Simulation summary

We ran ωB97M-V/SMD//B3LYP-D4 on the second intermediate in the aqueous cleavage of the Ge-Si bond of Ge(OH)-Si at a corner of a ten-atom cage cut from silicon and capped with H, as on a (111) face, with Si elsewhere (a cluster model of SiGe) by OH⁻ (3 further explicit waters, etchant at 1 mol/L, associative path; at this point: with the bond broken and a new group on the center) and found that its Ge-Si Wiberg bond order (bond to the leaving group) is 0.35, its charge of the central Ge in Knizia's intrinsic atomic orbital scheme is 0.73 e and its IAO charge on the leaving Si is -0.23 e.
When the TS of H3O⁺-assisted aqueous acid hydrolysis of the Ge–Si bond in the GeH2(OH)–SiH3 cluster model of SiGe (3 further explicit waters, etchant at 1 mol/L, direct path with no adduct; at this point: Ge-O forms, Ge-Si breaks and 4 H transfers) is calculated with ωB97M-V/SMD//B3LYP-D4, the Ge-Si Wiberg bond order (bond to the leaving group) is 0.29, the charge of the central Ge in Knizia's intrinsic atomic orbital scheme is 1.05 e, the IAO charge on the leaving Si is 0.07 e and the Wiberg bond index of the forming Ge–O bond is 0.45.
When the initial intermediate in aqueous-phase Ge–Si bond breaking by HF2⁻ in the Ge(SiH3)(OH)F–SiH3 cluster model of SiGe (3 further explicit waters, etchant at 1 mol/L, associative path; at this point: adduct) is calculated with ωB97M-V/SMD//B3LYP-D4, the Ge-Si Wiberg bond order (bond to the leaving group) is 0.93, the charge of the central Ge in Knizia's intrinsic atomic orbital scheme is 0.92 e and the IAO charge on the leaving Si is 0.40 e.
We ran ωB97M-V/SMD//B3LYP-D4 on the transition state in the aqueous cleavage of the Ge-Si bond of GeH2(SiH3)-SiH3 (a cluster model of SiGe) by water (no further explicit waters, etchant at 1 mol/L, direct path with no adduct; at this point: Ge-O forms, Ge-Si breaks and H transfer) and found that its Ge-Si Wiberg bond order (bond to the leaving group) is 0.36, its charge of the central Ge in Knizia's intrinsic atomic orbital scheme is 0.50 e, its IAO charge on the leaving Si is -0.12 e and its Wiberg bond index of the forming Ge–O bond is 0.42.
We ran ωB97M-V/SMD//B3LYP-D4 on the first transition state in the aqueous oxidation of the Ge-Si bond of Ge(SiH3)2(OH)-SiH3 (a cluster model of SiGe) by H2O2 with HF (3 further explicit waters, etchant at 1 mol/L, its parts already together, multistep oxidation; at this point: Si-F forms) and found that its Ge-Si Wiberg bond order (bond to the leaving group) is 0.95, its charge of the central Ge in Knizia's intrinsic atomic orbital scheme is 0.28 e and its IAO charge on the leaving Si is 0.53 e.